{"compound": "In₇Pb₅", "space_group": "Pmm2, orthorhombic", "system": "under biaxial strain of +0.75% in the (001) plane", "method": "GGA-PBEsol", "volume per atom [Å³/atom]": 28}